Crystal; System; Functional; Remark; Result
W at the Σ13 (431)[-111] symmetric tilt grain boundary in fcc Cu; substituting for Cu 1.3 Å from the boundary plane, one solute atom per 0.98 nm²; DFT-r2SCAN; this method missed its lab check; impurity segregation energy with respect to the substitutional position in bulk Cu (negative = attractive) -0.23 eV
Cu(111)/Si-terminated 3C-SiC(111) coincidence interface containing Ga; one impurity atom per 0.72 nm², near-coincidence match of 13:9 surface cells, in-plane rotation 13.9°, misfit accommodated by straining SiC -1.4% and -1.4%; DFT-r2SCAN; "not checked against measurements; an idealized interface, with no sites tried inside the SiC"; segregation energy at the preferred site with respect to the substitutional position in bulk Cu (negative = exothermic) -0.06 eV